DFT results

cubic PtGeSe (P2_13, No. 198) / DFT (r2SCAN) / E_form: -0.59 eV atom⁻¹
tetragonal SrHfO3 (strontium hafnium oxide) (P4mm, No. 99) / DFT (r2SCAN) / E_form: -3.61 eV atom⁻¹ [expt.: SrHfO3 (monoclinic): formation enthalpy -1827 kJ/mol]
rhombohedral Mg2(BO3)F (R-3c, No. 167) / DFT (r2SCAN) / E_form: -3.00 eV atom⁻¹
monoclinic Fe3Ni3P2 (C2, No. 5) / DFT (r2SCAN) / E_form: -0.36 eV atom⁻¹
orthorhombic LaAgGa (Imm2, No. 44) / DFT (r2SCAN) / E_form: -0.56 eV atom⁻¹
orthorhombic SrCuZn2F8 (Cmmm, No. 65) / DFT (r2SCAN) / E_form: -2.73 eV atom⁻¹
monoclinic ordered AgGa1.5Al0.5 (C2/m, No. 12) / DFT (r2SCAN) / E_form: 0.07 eV atom⁻¹
orthorhombic Y2Pd2Cu (Immm, No. 71) / DFT (r2SCAN) / E_form: -0.69 eV atom⁻¹
orthorhombic Ca5Au (Pnma, No. 62) / DFT (r2SCAN) / E_form: -0.33 eV atom⁻¹
Sr4Y2Cu4Fe2O15 (Fmmm) / r2SCAN+U / E_form: -2.24 eV atom⁻¹
L12 NbZn3 (Pm-3m) / DFT (r2SCAN) / E_form: -0.20 eV atom⁻¹
tetragonal Mn3GeC (I4/mcm, No. 140) / DFT (r2SCAN) / E_form: -0.12 eV atom⁻¹
L21 ThAu2In / DFT (r2SCAN) / E_form: -0.70 eV atom⁻¹
hexagonal CaPd2Au3 (P6/mmm, No. 191) / DFT (r2SCAN) / E_form: -0.50 eV atom⁻¹
rhombohedral Li3Y3SnS8 (R-3m, No. 166) / DFT (r2SCAN) / E_form: -1.78 eV atom⁻¹
monoclinic C10H8CdN2O2S2 (P2_1/c, No. 14) / r2SCAN+rVV10 / E_form: -0.07 eV atom⁻¹
triclinic C15H14ClN3O5 (P-1, No. 2) / r2SCAN+rVV10 / E_form: -0.20 eV atom⁻¹
triclinic RbKFeBr4 (P-1, No. 2) / r2SCAN+U+rVV10 / E_form: -1.50 eV atom⁻¹
monoclinic Na2AgPuBr8 (P2/m, No. 10) / r2SCAN+rVV10 / E_form: -1.28 eV atom⁻¹
monoclinic Y3RhGe3 (C2/m, No. 12) / DFT (r2SCAN) / E_form: -1.01 eV atom⁻¹
C12H11N3O2 (P-1) / r2SCAN+rVV10 / E_form: -0.07 eV atom⁻¹
monoclinic Na4CuPoO6 (C2/c, No. 15) / r2SCAN+U / E_form: -1.46 eV atom⁻¹
orthorhombic K3Co2Cl2F5 (Imm2, No. 44) / r2SCAN+U / E_form: -2.45 eV atom⁻¹
Na3PSe3S (R3c) / DFT (r2SCAN) / E_form: -0.95 eV atom⁻¹
hexagonal ScAs (scandium monoarsenide) (P6_3/mmc, No. 194) / DFT (r2SCAN) / E_form: -1.51 eV atom⁻¹ [expt.: ScAs (NaCl structure, Fm-3m): formation enthalpy -65.2 kcal/mol]
trigonal TlAgPuCl6 (P-31c, No. 163) / r2SCAN+rVV10 / E_form: -1.60 eV atom⁻¹
trigonal Li3GdAs2 (P-3m1, No. 164) / DFT (r2SCAN) / E_form: -1.14 eV atom⁻¹
rhombohedral Sc4PtAg2In (R-3m, No. 166) / DFT (r2SCAN) / E_form: -0.64 eV atom⁻¹
orthorhombic Y2Ru3Si5 (Ibam, No. 72) / DFT (r2SCAN) / E_form: -0.89 eV atom⁻¹
LiTl2MnBr5 (Cmc21) / r2SCAN+U+rVV10 / E_form: -1.22 eV atom⁻¹
cubic TbCu4Au (F-43m, No. 216) / DFT (r2SCAN) / E_form: -0.36 eV atom⁻¹
tetragonal Cu8Si (I4/mmm, No. 139) / DFT (r2SCAN) / E_form: -0.03 eV atom⁻¹